Computed values

Formula; Case; Functional; Result
the second transition state in the aqueous cleavage of the Ga-As bond of GaCl2(H2O)-AsH2 (a cluster model of GaAs) by HF; "3 further explicit waters, etchant at 1 mol/L, a path on which the metal first binds the new group; at this point: H transfer"; B3LYP-D4/C-PCM; "length of the Ga–As bond to the leaving group 2.429 Å; unsigned wavenumber of the imaginary mode 784 1/cm"
Ga(OH)2(H2O)-AsH2 cluster model of GaAs at the second transition state of gallium–arsenic bond scission by HF2⁻ in aqueous medium; "3 further explicit waters, etchant at 1 mol/L, a path on which the metal first binds the new group; at this point: H transfer"; B3LYP-D4/C-PCM; "length of the Ga–As bond to the leaving group 2.438 Å; unsigned wavenumber of the imaginary mode 497 1/cm"
Ga(OH)2(H2O)-AsH2 cluster model of GaAs at the second transition state of gallium–arsenic bond scission by OH⁻ in aqueous medium; "no further explicit waters, etchant at 1 mol/L, hydrolysis; at this point: H transfer"; B3LYP-D4/C-PCM; "length of the Ga–As bond to the leaving group 3.964 Å; unsigned wavenumber of the imaginary mode 935 1/cm"
third intermediate in the aqueous oxidation of the Ga-As bond of GaCl2(H2O)-AsH2 (a cluster model of GaAs) by Br2; "3 further explicit waters, etchant at 1 mol/L, multistep oxidation; at this point: with the bond whole and no new group other than water on the metal after the oxidant has split"; B3LYP-D4/C-PCM; length of the Ga–As bond to the leaving group 2.494 Å
TS2 (GaCl2(H2O)-AsH2 + HBr, Ga–As cleavage, GaAs cluster model, aq.); "3 further explicit waters, etchant at 1 mol/L, its parts already together, a path on which the metal first binds the new group; at this point: Ga-Br forms"; B3LYP-D4/C-PCM; "length of the Ga–As bond to the leaving group 2.528 Å; unsigned wavenumber of the imaginary mode 38 1/cm; interatomic distance r(Ga-Br) for the developing bond 2.689 Å; angle between the forming bond and the leaving-group bond 83 degrees"
first transition state in the aqueous oxidation of the Ga-As bond of Ga(OH)2(H2O)-AsH2 (a cluster model of GaAs) by H2O2; "no further explicit waters, etchant at 1 mol/L, multistep oxidation; at this point: Ga-O forms, Ga-O breaks and H transfer"; B3LYP-D4/C-PCM; "length of the Ga–As bond to the leaving group 2.418 Å; unsigned wavenumber of the imaginary mode 609 1/cm; interatomic distance r(Ga-O) for the developing bond 2.308 Å; angle between the forming bond and the leaving-group bond 98 degrees"
intermediate in the aqueous cleavage of the Ga-As bond of Ga(OH)2(H2O)-AsH2 (a cluster model of GaAs) by acid hydrolysis with H3O⁺; "1 further explicit water, etchant at 1 mol/L, hydrolysis; at this point: with the bond whole and no new group other than water on the metal"; B3LYP-D4/C-PCM; length of the Ga–As bond to the leaving group 2.468 Å